HSE run on H interstitial near the nitrided SiO2/4H-SiC interface on the polar faces, in amorphous SiO2, 3.5 Å from interface 1 (nitrided SiO2 on Si-face 4H-SiC(0001)), bonded to 1 C for q = +1 and 1 Si for q = -1 (remark: one site in one model; a metastable level; its depth differs with its charge; this method missed its lab check) finished: transition level above valence band of 4H-SiC (0/-1) = 1.28 eV, transition level below conduction band of 4H-SiC (0/-1) = 1.86 eV, transition level above valence band of amorphous SiO2 (0/-1) = 3.81 eV, transition level below conduction band of amorphous SiO2 (0/-1) = 3.67 eV
HSE run on interstitial H near the interface of Al2O3 on 4H-SiC(0001), 4.9 Å into the amorphous Al2O3 from interface 1, the Si face, (0001), of 4H-SiC against Al2O3, bonded to 1 O at charge +1, bonded to 2 Al at charge -1 (remark: one site in one model; a metastable level; its depth differs with its charge; this method missed its lab check) finished: transition level above valence band of 4H-SiC (0/-1) = 0.19 eV, transition level below conduction band of 4H-SiC (0/-1) = 2.94 eV, transition level above valence band of amorphous Al2O3 (0/-1) = 2.26 eV, transition level below conduction band of amorphous Al2O3 (0/-1) = 3.18 eV